First-principles data

When FeCoB (space group Ima2) is calculated with GGA-PBEsol, the density of states within about 0.4 eV of the Fermi level is 0.825 states/eV per atom, the spin polarisation near the Fermi level is -32.29 %, the shear modulus (Hill average) is 137.3 GPa, the Young's modulus (Hill average) is 353.6 GPa, the highest zone-centre vibration of the computed cell is 561.8 cm⁻¹ and the largest spin moment on one atom is 1.953 μB.

We ran MGGAC on monoclinic AlTlBiAsTe4 (space group P2/m) and found that its density of states within about 0.4 eV of the Fermi level is 0.315 states/eV per atom.

We ran r²SCAN on monoclinic Cu5Au (space group P2/m) and found that its density of states within about 0.4 eV of the Fermi level is 0.290 states/eV per atom.

When monoclinic LaRh (space group P21/m) is calculated with N12, the density of states within about 0.4 eV of the Fermi level is 0.536 states/eV per atom.

We ran GGA-PBEsol on tetragonal TiNb5W2Al4 (space group I4mm) (+1.2% shear strain between [110] and [001]) and found that its density of states within about 0.4 eV of the Fermi level is 0.752 states/eV per atom, its energy relative to the unstrained cell is 0.519 meV/atom and its shear stress is 0.853 GPa.

We ran r²SCAN on rhombohedral SnGeO3 (space group R3m) and found that its density of states within about 0.4 eV of the Fermi level is 0.186 states/eV per atom.

We ran optB86b-vdW on triclinic Zn3Al (space group P-1) and found that its density of states within about 0.4 eV of the Fermi level is 0.285 states/eV per atom.

When CoPtCu10 (space group C2/m) is calculated with DFT-LDA, the density of states within about 0.4 eV of the Fermi level is 0.596 states/eV per atom, the spin polarisation near the Fermi level is -45.17 % and the largest spin moment on one atom is 1.275 μB.

We ran GGA-PBEsol on trigonal W3TiV2C6 (space group P3m1) and found that its density of states within about 0.4 eV of the Fermi level is 0.481 states/eV per atom, its shear modulus (Hill average) is 186.4 GPa, its Young's modulus (Hill average) is 473.6 GPa, its elastic constant C11 is 579.8 GPa, its elastic constant C12 is 189.0 GPa and its elastic constant C13 is 256.7 GPa.

When Lu4PdPt3P4 (space group Fmm2) is calculated with GGA-PBEsol, the density of states within about 0.4 eV of the Fermi level is 0.374 states/eV per atom, the shear modulus (Hill average) is 48.38 GPa, the Young's modulus (Hill average) is 130.1 GPa, the highest zone-centre vibration of the computed cell is 385.3 cm⁻¹, the energy of mixing from LuPtP and LuPdP in the P-6m2 structure is 0.333 meV/atom and the Poisson's ratio (Hill average) is 0.344.

We ran BEEF-vdW on orthorhombic YScCu2Si2 (space group Imm2) and found that its density of states within about 0.4 eV of the Fermi level is 0.424 states/eV per atom.

When HfNbNi (space group P4/nmm) is calculated with HSE, the density of states within about 0.4 eV of the Fermi level is 0.613 states/eV per atom.

When Zr6Al2GaC3 (space group C2/m) (-3% biaxial strain in the (001) plane, other dimensions held) is calculated with r²SCAN+SOC, the density of states within about 0.4 eV of the Fermi level is 0.378 states/eV per atom, the energy relative to the unstrained cell is 34.40 meV/atom and the mean in-plane stress, positive in tension is -11.24 GPa.

We ran r²SCAN on tetragonal Ti8Mo2CoNi (space group I4/mmm) and found that its density of states within about 0.4 eV of the Fermi level is 1.354 states/eV per atom.

We ran r²SCAN on TiNi6P4 (space group P-6m2) and found that its density of states within about 0.4 eV of the Fermi level is 0.598 states/eV per atom.

When trigonal PbSi2Ge3 (space group P3m1) is calculated with GGA-PBEsol, the density of states within about 0.4 eV of the Fermi level is 0.226 states/eV per atom, the shear modulus (Hill average) is 27.59 GPa, the Young's modulus (Hill average) is 72.05 GPa, the elastic constant C11 is 98.66 GPa, the elastic constant C12 is 45.05 GPa and the elastic constant C13 is 39.34 GPa.

When hexagonal TaNb5N6 (space group P-62m) is calculated with GGA-PBEsol, the density of states within about 0.4 eV of the Fermi level is 0.211 states/eV per atom, the shear modulus (Hill average) is 216.2 GPa, the Young's modulus (Hill average) is 536.7 GPa, the highest zone-centre vibration of the computed cell is 663.4 cm⁻¹, the energy of mixing from NbN and TaN in the P63/mmc structure is -2.707 meV/atom and the Poisson's ratio (Hill average) is 0.241.

We ran GGA-PBEsol on tetragonal V4FeCo5Al2 (space group I4/mmm) and found that its density of states within about 0.4 eV of the Fermi level is 1.020 states/eV per atom, its spin polarisation near the Fermi level is 33.04 %, its shear modulus (Hill average) is 85.89 GPa, its Young's modulus (Hill average) is 226.9 GPa, its highest zone-centre vibration of the computed cell is 360.7 cm⁻¹ and its largest spin moment on one atom is 1.239 μB.

We ran r²SCAN on A15 V3Ir (space group Pm-3n) and found that its density of states within about 0.4 eV of the Fermi level is 0.704 states/eV per atom and its highest zone-centre vibration of the computed cell is 344.8 cm⁻¹.

We ran rVV10 on rhombohedral Hf2NbSe6 (space group R-3) and found that its density of states within about 0.4 eV of the Fermi level is 0.491 states/eV per atom.

We ran WC on tetragonal Ti3MoCu2 (space group P4/mmm) and found that its density of states within about 0.4 eV of the Fermi level is 1.124 states/eV per atom.

We ran GGA-PBEsol on OsO2 (space group Pa-3) and found that its density of states within about 0.4 eV of the Fermi level is 0.522 states/eV per atom.

When orthorhombic TaVNi6 (space group Cmmm) is calculated with DFT-LDA, the density of states within about 0.4 eV of the Fermi level is 0.625 states/eV per atom and the energy of mixing from TaNi3 and VNi3 in the I4/mmm structure is 13.11 meV/atom.

We ran HISS on orthorhombic MnFeInGa (space group Pmmm) and found that its density of states within about 0.4 eV of the Fermi level is 0.260 states/eV per atom, its spin polarisation near the Fermi level is -0.39 % and its largest spin moment on one atom is 4.330 μB.

We ran DFT-LDA on Sc2HfIn3 (space group P4/mmm) and found that its density of states within about 0.4 eV of the Fermi level is 0.866 states/eV per atom.

When orthorhombic ZrNiGe (space group Pnma) is calculated with vdW-DF2, the density of states within about 0.4 eV of the Fermi level is 0.496 states/eV per atom.

We ran GGA-PBEsol on NbPt3 (space group Fmmm) and found that its density of states within about 0.4 eV of the Fermi level is 0.557 states/eV per atom and its highest zone-centre vibration of the computed cell is 184.7 cm⁻¹.

When Fe6CoNi3 (space group Amm2) is calculated with SOGGA, the density of states within about 0.4 eV of the Fermi level is 1.161 states/eV per atom, the spin polarisation near the Fermi level is -0.35 % and the largest spin moment on one atom is 2.437 μB.

We ran SOGGA on orthorhombic Sc2ZnAl (space group Cmmm) and found that its density of states within about 0.4 eV of the Fermi level is 0.627 states/eV per atom.

When orthorhombic BaSrCu3O5 (space group Amm2) is calculated with GGA-PBEsol, the density of states within about 0.4 eV of the Fermi level is 0.282 states/eV per atom, the shear modulus (Hill average) is 46.11 GPa, the Young's modulus (Hill average) is 121.1 GPa, the highest zone-centre vibration of the computed cell is 600.5 cm⁻¹, the energy of mixing from Sr2Cu3O5 and Ba2Cu3O5 in the Cmmm structure is 12.65 meV/atom and the Poisson's ratio (Hill average) is 0.313.

We ran r²SCAN on trigonal NaAg3Li2Sb2 (space group P3m1) and found that its density of states within about 0.4 eV of the Fermi level is 0.056 states/eV per atom and its highest zone-centre vibration of the computed cell is 345.4 cm⁻¹.

When monoclinic HfTa2Pt2S10 (space group C2/m) (-0.75% biaxial strain in the (100) plane) is calculated with r²SCAN, the density of states within about 0.4 eV of the Fermi level is 0.282 states/eV per atom.